Simulation summary

Calculations on the (0 1 0) surface plane of Ga5Rh6Y3 (Pmmn) with r2SCAN meta-GGA yield a specific surface energy of 1.5 J m⁻².

With r2SCAN meta-GGA, we obtain for the (11-23) surface plane of Cd4STe3 (R3m) a specific surface energy of 0.3 J m⁻².